First-principles data

rev-vdW-DF2 run on layer of atomic O on the Ru/Si-terminated CsCl-type RuSi(110) surface, O at a coverage of 5.5 × 10¹⁸ atoms m⁻² (remark: this method missed its lab check on pure metals; the layer reconstructs the surface, and other reconstructions may be lower) finished: mean adsorption energy per O atom (O taken from gaseous H2O minus H2, negative if exothermic) = -0.33 eV